DFT results

detailed balance with unit sticking on r²SCAN+rVV10//rev-vdW-DF2 predicts that HN(CH3)2 on the (321) surface of molybdenum (remark: the same calculation in rev-vdW-DF2 missed its lab check on binding energies) has a log₁₀ of the desorption rate coefficient in s⁻¹ at 200 °C of 0.6, a log₁₀ of the desorption rate coefficient in s⁻¹ at 300 °C of 3.3 and a log₁₀ of the desorption rate coefficient in s⁻¹ at 400 °C of 5.2.
detailed balance with unit sticking on RPBE//rev-vdW-DF2 predicts that RuCp2 adsorbed on Ru(10-15) (remark: the same calculation in rev-vdW-DF2 missed its lab check on binding energies; some starts fell apart, so it may be short-lived) has a log₁₀ of the desorption rate coefficient in s⁻¹ at 200 °C of 9.0, a log₁₀ of the desorption rate coefficient in s⁻¹ at 300 °C of 10.3 and a log₁₀ of the desorption rate coefficient in s⁻¹ at 400 °C of 11.2.
detailed balance with unit sticking on RPBE//rev-vdW-DF2 predicts that C2H4/t-MoSi2(112) (Si-terminated) (remark: the same calculation in rev-vdW-DF2 missed its lab check on binding energies) has a log₁₀ of the desorption rate coefficient in s⁻¹ at 200 °C of 10.2, a log₁₀ of the desorption rate coefficient in s⁻¹ at 300 °C of 11.4 and a log₁₀ of the desorption rate coefficient in s⁻¹ at 400 °C of 12.2.